First-principles data

At the PBEsol level, V_Al⁰ (site 5 of 6) in GaAl₆P₇ (Cm, #8) (42 atoms per supercell, pure elements as reference) (remark: doubtful) shows a formation energy of 5.05 eV.
According to PBEsol, a neutral Si-on-Ge antisite (site 2 of 2) in Ge3Si (C2/m) (under +0.8% of biaxial strain in the (100) plane ({111} on the underlying cubic axes), 32-atom cell, Si-rich) has a formation energy of 0.07 eV.
According to PBEsol, V_Sn⁰ (site 1 of 4) in CaPbSn₂ (P2/m, #10) (24 atoms per supercell, pure elements as reference) (remark: doubtful: it includes the strain energy of another functional's geometry) has a formation energy of 1.02 eV.
According to PBE, a neutral Si vacancy (site 4 of 5) in Ge3Si5 (Cm) (32-atom cell, Ge-rich) has a formation energy of 2.89 eV.